compound	system	method	remark	¹⁷O QCC (C_Q) [MHz]
underdense amorphous InGaZnO4 of density 4.75 g/cm³	O atom (bonded to 1 In, 1 Ga and 2 Zn at 1.82 to 2.40 Å), undefected host, quenched structure no. 7	HSE06 on r²SCAN geometries	such values missed their lab check; a learned potential made the glass	2.95